Calculated properties

Cs2N2S in C2/c, No. 15; r²SCAN+rVV10; formation energy per atom -0.80 eV per atom
Sr5Ge2Te2 in Cmce, No. 64; r²SCAN+rVV10; formation energy per atom -1.32 eV per atom
Sc3CoBi in P21/m; r²SCAN; formation energy per atom -0.44 eV per atom
Sr10Pd in C2/m, No. 12; r²SCAN; formation energy per atom -0.15 eV per atom
Rb2VF4 in I4/mmm; r²SCAN+U; formation energy per atom -3.03 eV per atom
C16H16Cl2O2Sn in Cc, No. 9; r²SCAN+rVV10; formation energy per atom -0.14 eV per atom
NaMn2AcF8 in I-4, No. 82; r²SCAN+U; formation energy per atom -3.44 eV per atom
FePdAu2 in P4/mmm, No. 123; r²SCAN; formation energy per atom -0.03 eV per atom
Pd2VAl in P4/mmm, No. 123; r²SCAN; formation energy per atom -0.58 eV per atom
Sc3Cu4Ga2 in P-3m1, No. 164; r²SCAN; formation energy per atom -0.37 eV per atom
YAgS2 in Pnma, No. 62; r²SCAN; formation energy per atom -1.57 eV per atom
ZrFe4Zn8 in I4/mmm, No. 139; r²SCAN; formation energy per atom -0.04 eV per atom
CaAg2(SeO3)2 in C2/m, No. 12; r²SCAN; formation energy per atom -1.16 eV per atom
C8H12O2 in P2_1/c, No. 14; r²SCAN+rVV10; formation energy per atom -0.24 eV per atom
Ce2SmY3N6 in C2/m, No. 12; r²SCAN; formation energy per atom -1.83 eV per atom
Cu2AuIn in Pmmn, No. 59; r²SCAN; formation energy per atom -0.08 eV per atom
CsNpVCl6 in P312, No. 149; r²SCAN+U; formation energy per atom -2.11 eV per atom
IrPt4Cu3 in I4/mmm, No. 139; r²SCAN; formation energy per atom -0.10 eV per atom
Y6Mg23S in Fm-3m, No. 225; r²SCAN; formation energy per atom -0.24 eV per atom
Cu4Te2SeS in I-42m, No. 121; r²SCAN; formation energy per atom -0.16 eV per atom
CoRhPd4 in C2/m; r²SCAN; formation energy per atom 0.06 eV per atom
Na3Nd2DyTe6 in C2/m, No. 12; r²SCAN+rVV10; formation energy per atom -1.57 eV per atom
ScIr4CuGa2 in P4/mmm, No. 123; r²SCAN; formation energy per atom -0.54 eV per atom
HfTiPd2Sn2 in Pm, No. 6; r²SCAN; formation energy per atom -0.70 eV per atom